We ran r²SCAN + SOC on n-type carriers in bismuth scandium selenide (BiScSe3) in P21/m, No. 11 (remark: The undoped crystal's own electrons and holes change the coefficient by 10 μV/K or more up to 10¹⁸ per cm³ at 600 K and up to 10¹⁹ at 900 K, and the second set's often at heavier doping and lower temperature too. Those values hang on the gap, and on giving electrons and holes the same relaxation time. r2SCAN usually makes a gap too narrow. HSE06 gives these bands a gap of 0.84 eV) and found that its thermoelectric power at 600 K and a carrier density of 1e+18 cm⁻³ is -518 μV K⁻¹, its thermoelectric power at 600 K and a carrier density of 1e+19 cm⁻³ is -347 μV K⁻¹, its thermoelectric power at 600 K and a carrier density of 1e+20 cm⁻³ is -167 μV K⁻¹ and its thermoelectric power at 600 K and a carrier density of 1e+21 cm⁻³ is -39 μV K⁻¹.